Calculated properties

barium tin oxide (Ba2Sn3O8) (C2/m, no. 12), (31-1) surface by DFT-r2SCAN -> surface energy 0.73 J/m²
Ag2SiSe2S (Cmc2_1, no. 36), (100) surface by r2SCAN+rVV10 -> surface energy 0.23 J/m²
chalcopyrite-type CuPN2, (213) surface by DFT-r2SCAN (remark: may be polar) -> surface energy 1.61 J/m²
SnBe2GeP4 (I-4, no. 82), (100) surface by r2SCAN+rVV10 -> surface energy 1.28 J/m²
barium gallium oxide (Ba8Ga8O19) (C2/m, no. 12), (130) surface by DFT-r2SCAN (remark: perhaps lowered by a distortion) -> surface energy 0.85 J/m²
Ti2Ta2C3 (C2/m), (201) surface by DFT-r2SCAN -> surface energy 2.42 J/m²
scandium selenide (Sc5Se2) (C2/c, no. 15), (310) surface by DFT-r2SCAN -> surface energy 1.04 J/m²
YCuSn intermetallic (P6_3mc, no. 186), (20-23) surface by DFT-r2SCAN -> surface energy 1.36 J/m²
lithium barium telluride (Li2BaTe2) (P-3m1, no. 164), (01-11) surface by DFT-r2SCAN -> surface energy 0.25 J/m²
manganese aluminum boride (Mn3Al2B2) (Cmmm, no. 65), (010) surface by DFT-r2SCAN -> surface energy 1.80 J/m²
strontium silver scandium oxide (Sr2AgScO4) (P4/mmm, no. 123), (110) surface by DFT-r2SCAN -> surface energy 0.84 J/m²
Sc4SbS2 (Cmcm, no. 63), (130) surface by r2SCAN+rVV10 -> surface energy 0.97 J/m²